Computed values

Task: estimate the rev-vdW-DF2 result for ZrSn2F8 in C2/m, monoclinic.
Answer: volume 17.4 Å³ per atom

Task: estimate the PET-OMat-S+D3(BJ) (machine-learned potential) result for CuAg2PSe4 in C2, monoclinic.
Answer: volume 22.8 Å³ per atom

Q: What does B3PW91 give for Rb6TeSF2 in Fm-3m, cubic?
A: The volume is 32.9 Å³ per atom.

Q: What does rVV10 give for Zr3TiS4Se4 in Cm?
A: The volume is 24.0 Å³ per atom.

Task: estimate the rVV10 result for SnZrSe4 in Pmn2_1, orthorhombic.
Answer: volume 27.0 Å³ per atom

Task: estimate the BEEF-vdW result for InBSb2 in P3m1, trigonal.
Answer: volume 27.1 Å³ per atom

Task: estimate the PET-OMat-S (machine-learned potential) result for SnFeAg2Se2S2 in Pc, monoclinic (remark: not the ground state).
Answer: volume 24.9 Å³ per atom

Q: What does DFT (PBEsol) give for Fe2NiSe4 in C2/m, monoclinic?
A: The volume is 15.5 Å³ per atom.